Computed values

beta-silicon nitride, pair made of a N-site vacancy and Si-site Ti, charge 0, spin 1/2, on the N site with 3 Si at a mean 1.73 Å, about Cs symmetry
functional: DD-PBE0 on HSE06 geometries
net spin on all the N atoms: 0.16 electrons
net spin on all the Si atoms: 0.21 electrons
net spin on all the Ti atoms: 0.63 electrons

disilicon dinitride oxide (Si2N2O) [No. 36], pair made of a Si-site vacancy and antisite O on the N sublattice, charge -2, spin 1/2, about C1 symmetry
functional: r2SCAN on HSE06 geometries
net spin on all the N atoms: 0.96 electrons
net spin on all the O atoms: 0.01 electrons
net spin on all the Si atoms: 0.03 electrons